{"compound": "(100)-(2×1) Si0.5Ge0.5 with one F on each dimer atom", "system": "etch step H(g) → H (on its neighbour Si), with the surface's Ge-Si parted (the first reaction of H• near the Ge-Si dimer bond of (*Si)2(*SiF)GeF), initial bond lengths at one Si site: Si–F 1.59 Å, Si–Ge 2.38, 2.39, 2.46 Å, cell area 1.22 nm²", "method": "r2SCAN+rVV10", "remark": "its electronic state is in doubt; one random arrangement of the alloy", "length of the newly formed Si-H bond in the product [angstrom]": 1.49}
{"compound": "hydrogen-terminated silicon (111) with one Si-H bond per top-layer atom", "system": "etch step (*Si)GeF3 + HCl(g) → *SiH + GeClF3(g) (HCl breaking the last Ge-Si back bond), computational cell spanning 1.15 nm² in the surface plane", "method": "r2SCAN+rVV10", "length of the newly formed Si–H bond in the product [angstrom]": 1.50}